Calculated properties

crystal; symmetry; case; functional; remark; result
aqueous [Ge(C2H2O3)(OH)4]²⁻; -; "octahedral, singlet, ligand bound by 1 alcohol O and 1 carboxyl O; ligand, in any protonation state: glycolate"; B3LYP-D4/C-PCM with no outer waters; -; "r(Ge–O), ligand alcohol 1.910 Å; Ge–O(carboxyl) distance 2.060 Å; length of the shortest Ge–OH bond 1.879 Å; max. germanium–hydroxide bond length r(Ge–OH) 1.906 Å"
4H-SiC; P63mc; vanadium (V, which isn't a vacancy) on Si's site next to a vacancy of Si, in its lowest form at each charge; DD-r2SCAN; "the spin is unsure; not checked against measurements"; "triple acceptor level (2−/3−) above E_v 2.78 eV; pressure coefficient of the (-2/-3) transition level relative to the valence band maximum 16 meV/GPa; pressure coefficient of the energy separation from the (-2/-3) level up to the CBM -13 meV/GPa"